Computed values

formula & system & functional & remark & net GPC (Ir, 200 °C) [atoms/nm²] \\
\hline
thermal ALD of Ir on Ir(211) from Ir(hfac)(CO)2, then H2 & doses: 10 Pa for 2 s then 100 Pa for 10 s, with 5 s purges, hfac: hexafluoroacetylacetonate & a mean-field microkinetic model on optB88-vdW//rev-vdW-DF2 (worse than guessing on published processes) & this model missed its lab check; every site acts as a step edge in the model; the precursor already loosens a ligand as it lands; the model has no sink for the precursor's carbon, so any that stays limits growth; self-limited growth, with solid C favoured; the cycles swing, perhaps falsely, and their mean is taken & 1.9 \\